DFT results

Compound; Space group; System; Method; Remark; Result
HfTiPd; P4/nmm; on the lattice of HfTiCu; optB88-vdW; -; electronic DOS in a window of about ±0.2 eV centered on the Fermi energy 0.857 states/eV per atom
Mg₃Hf₄Zr₂; P1̄; at 3 GPa; r2SCAN meta-GGA; -; electronic DOS in a window of about ±0.2 eV centered on the Fermi energy 0.491 states/eV per atom
Cd₄BiTeSBr; I4̄m2; -; r2SCAN meta-GGA; -; electronic DOS in a window of about ±0.2 eV centered on the Fermi energy 0.242 states/eV per atom
LaPtZn₂; R3m; -; r2SCAN meta-GGA; -; "electronic DOS in a window of about ±0.2 eV centered on the Fermi energy 0.595 states/eV per atom; ⟨vF⟩ 4.540 10⁵ m/s; polarization-averaged intraband plasma energy 4.533 eV; bare in-plane plasma frequency ωp,ab 5.150 eV; Drude plasma energy ħω_p along the c axis 2.934 eV; mean ρ0 × λ over crystal directions 13.51 10⁻¹⁶ Ω m²"
SrMgRh₂Ge₂; P3̄m1; -; r2SCAN+SOC; -; electronic DOS in a window of about ±0.2 eV centered on the Fermi energy 0.524 states/eV per atom
Ti₂V₂Ru; R3̄m; -; DFT-LDA; -; electronic DOS in a window of about ±0.2 eV centered on the Fermi energy 1.224 states/eV per atom
NbRuAl₂; P4/mmm; -; WC; -; "electronic DOS in a window of about ±0.2 eV centered on the Fermi energy 0.589 states/eV per atom; ⟨vF⟩ 3.992 10⁵ m/s"
TaNb₅Fe₂; I4/mmm; -; PBEsol+SOC; -; "electronic DOS in a window of about ±0.2 eV centered on the Fermi energy 0.819 states/eV per atom; largest single-site spin moment (m_max) 1.026 μB; largest single-atom μ_orb (magnitude) 0.040 μB"
Ag₅Sn; C2; -3% biaxial strain in the (100) plane; HSE06 hybrid DFT; doubtful: this method may have relaxed the cell to another structure than the given one; "electronic DOS in a window of about ±0.2 eV centered on the Fermi energy 0.216 states/eV per atom; strain energy per atom 12.62 meV atom⁻¹; average in-plane normal stress (+ tensile, − compressive) -4.013 GPa"
Ni₃FeAl₄; P4/mmm; -; PBEsol+SOC; -; electronic DOS in a window of about ±0.2 eV centered on the Fermi energy 0.601 states/eV per atom
Ta2NbWRu2; Cmmm; -; r2SCAN+SOC; -; electronic DOS in a window of about ±0.2 eV centered on the Fermi energy 0.641 states/eV per atom
Sc6O; P-31m; at 0.5 GPa; DFT (PBEsol); -; electronic DOS in a window of about ±0.2 eV centered on the Fermi energy 1.467 states/eV per atom
InAl₂P₂Bi; P3m1; on the lattice of InAl2P2Sb; DFT (PBEsol); -; electronic DOS in a window of about ±0.2 eV centered on the Fermi energy 0.235 states/eV per atom
MoNiGe₂; P4mm; -; MS-B86bl; -; "electronic DOS in a window of about ±0.2 eV centered on the Fermi energy 0.640 states/eV per atom; ⟨vF⟩ 3.686 10⁵ m/s"
ZrSi2; P6222; -; DFT (PBEsol); -; "electronic DOS in a window of about ±0.2 eV centered on the Fermi energy 0.439 states/eV per atom; total energy with respect to the Cmcm structure 125.9 meV atom⁻¹"
CsNiH; Cmcm; -; DFT (PBEsol); -; "electronic DOS in a window of about ±0.2 eV centered on the Fermi energy 0.358 states/eV per atom; G_VRH 7.45 GPa; polycrystalline Young's modulus (Hill) 20.03 GPa; Hill-averaged Poisson ratio 0.344; longitudinal sound velocity vl (polycrystalline) 2.536 km/s; aggregate shear-wave velocity VS 1.238 km/s"
W₅Cr; P4/mmm; -; AM05; -; electronic DOS in a window of about ±0.2 eV centered on the Fermi energy 0.534 states/eV per atom
Ni₂CoIn₃; Cmmm; on the lattice of Ni2AuIn3; optB88-vdW; -; "electronic DOS in a window of about ±0.2 eV centered on the Fermi energy 1.060 states/eV per atom; degree of spin polarisation around EF -40.29 %; largest single-site spin moment (m_max) 0.663 μB"
Cu₃Ir₄Ge₂; P3̄m1; on the lattice of Cu3Co4Ge2; DFT (PBEsol); -; electronic DOS in a window of about ±0.2 eV centered on the Fermi energy 0.457 states/eV per atom
TaPtAl; Imma; -; r2SCAN meta-GGA; -; electronic DOS in a window of about ±0.2 eV centered on the Fermi energy 0.518 states/eV per atom
HfIr2B2; I4/mmm; -; DFT-LDA; -; electronic DOS in a window of about ±0.2 eV centered on the Fermi energy 0.257 states/eV per atom
Pt₃Ni₃Ge₂Si; P6̄2m; -; SG4; -; electronic DOS in a window of about ±0.2 eV centered on the Fermi energy 0.284 states/eV per atom
WPt₂Cu; P4/mmm; -; DFT (PBEsol); -; "electronic DOS in a window of about ±0.2 eV centered on the Fermi energy 0.460 states/eV per atom; ⟨vF⟩ 5.509 10⁵ m/s; G_VRH 120.3 GPa; polycrystalline Young's modulus (Hill) 312.3 GPa; elastic constant C11 462.9 GPa; elastic constant C12 123.7 GPa"
Ni2AuCd; P4/mmm; +1% uniaxial strain along [100], other dimensions held; DFT-LDA; -; "electronic DOS in a window of about ±0.2 eV centered on the Fermi energy 0.719 states/eV per atom; ⟨vF⟩ 3.530 10⁵ m/s; strain energy per atom 1.035 meV atom⁻¹; uniaxial normal stress (compression negative) 2.575 GPa"